formula	space group	case	method	DOS within ~0.2 eV of E_F [states/eV per atom]	average band velocity magnitude at E_F [10⁵ m/s]	strain energy per atom [meV/atom]	mean in-plane stress σ_∥ (positive = tensile) [GPa]
rock salt titanium nitride	Fm-3m	(110)-plane biaxial strain: +3%, cell clamped out of plane	DFT (LDA)	0.429	6.879	36.19	19.95